Calculated properties

formula & space group & system & method & result \\
\hline
CaNi$_{2}$In$_{2}$ & P$\bar{1}$ & - & DFT (r2SCAN) & volume per atom 20.0 Å^3/atom \\
BaSi4O9 & P-6c2 & - & DFT-LDA & theoretical largest spacing between adjacent energy levels near the Fermi level 4.264 eV; theoretical energy gap between occupied and unoccupied states 4.264 eV \\
Fe$_{3}$GeTe$_{2}$ & P6$_{3}$/mmc & neutral vacant Fe site (10-fold site), 36-atom host supercell & PBEsol+DMFT & largest long-lived d-shell local moment in the paramagnetic state 2.411 Bohr magnetons; maximum short-time (τ = 0) d-shell moment 2.662 Bohr magnetons \\
1T-NbSe$_{2}$ & - & - & r2SCAN+rVV10 & near-Fermi-level density of states (DOS, window half-width ≈ 0.4 eV) 0.529 states/eV per atom \\